trigonal PdPtMnTe6 (P312) was studied in r2SCAN, where its magnetic moment per atom equals 0.35 μB/atom.